DFT results

When LaCoZn6 (P4/mmm) is calculated with PET-OMat-S (machine-learned potential) (remark: not the ground state), the frequency of the lowest Γ-point optical mode (negative values denote imaginary frequencies) is 46.15 cm^-1. When rhombohedral BiHg₂SbO₆ (R3̄) is calculated with mBJ, the m_h* (harmonic average over directions) is 1.125 m₀ and the median ħω of optical transitions is 6.987 eV.